Computed values

compound; space group; system; functional; formation energy [eV/atom]
AgBi; #51; -; DFT (PBEsol); 0.04
In₂Ag₃Au₃Sb₂; #25; (1,1) superlattice; DFT (PBEsol); -0.04